Calculations on the (100) surface plane of ordered Ga0.8Al0.2As in I-4 (4.5 Å thick film) with PBEsol yield an average nearest-neighbor distance of 2.471 Å, a film thickness measured between the outermost atomic centers of 3.890 Å and a minimum atomic pair distance r_min of 2.426 Å.
Calculations on an ultrathin sheet of AgC4N3 in Ima2 (2 monolayers) with r2SCAN+D4 yield an ionisation energy of 6.14 eV.
With LDA, we obtain for the (111) surface plane of PdIn2 in Fm-3m (18.3 Å thick film) (remark: doubtful: it includes the strain energy of another functional's geometry) an E_surf of 0.93 J/m2.
Calculations on SrB2C2 in P4/mbm with PET-OMat-S (machine-learned potential) yield a ΔHf of -0.32 eV/atom.
With PBEsol, we obtain for NbVInC in P-3m1 an incompressibility of 160 GPa.
Calculations on the (10-10) surface plane of Ba3Se2Po in P-3m1 (12.3 Å thick film) with r2SCAN+D3(BJ)-ATM yield an E_vac − E_CBM of 2.48 eV.
With rVV10, we obtain for CrSb3S8 in R-3m a lowest ω_opt(Γ) (< 0 if imaginary) of 60.36 cm^-1.
With MACE-MPA-0 (machine-learned potential), we obtain for Ti2W5 in R-3m a C44 of 116.9 GPa and a Poisson's ratio (Hill) of 0.327.
With r2SCAN+D3(BJ), we obtain for P at the S position (next to 2 Hf and 1 V) in Hf2ZrVS8 in P2/m (1 of 16 replaced) a substitution energy of 2.07 eV.
Calculations on the (100) surface plane of SrCo2GeN in Cmcm (5.8 Å thick film) with HSE06 yield an electronic density of states near the Fermi level (within about 0.2 eV) of 0.443 states/eV per atom.
With r²SCAN, we obtain for neutral B at an interstitial site in Mg2IrCu3 in R-3m (supercell size: 24 atoms) a displacement d_max of the most displaced host atom of 0.660 Å.
Calculations on Hf2Ta2GaSi in C2 with r²SCAN yield a ρ of 12.89 g/cc, an average nearest-neighbor distance of 2.670 Å, an average distance from Ga to its 10 nearest neighbors of 2.701 Å and an average distance from Si to its 10 nearest neighbors of 2.701 Å.
Calculations on a sheet of Sb4S3Te3 in P2/m (2 layers) with HSE06+D3(BJ) (remark: doubtful: the cells may differ in a second way, such as a distortion that only some of them made, so their differences needn't come from the stated change) yield a calculated Eg of 0.36 eV.
Calculations on ordered In0.5Al0.5P0.75As0.25 in Fmm2 with r2SCAN+rVV10 yield a calculated widest DOS gap near the Fermi level EF of 1.643 eV and a calculated electronic gap between occupied and empty levels of 1.643 eV.
Calculations on neutral O at an interstitial site in Ta2W2VC5 in I4/mmm (supercell size: 50 atoms) with HSE06 (remark: doubtful: the cells may differ in a second way, such as a distortion that only some of them made, so their differences needn't come from the stated change) yield an electronic density of states near the Fermi level (within about 0.4 eV) of 0.319 states/eV per atom.
With SOGGA, we obtain for Al at the Ni position (site 1 of 2) in TiNi2 in P63/mmc (1 of 24 replaced) a substitution energy of -0.74 eV.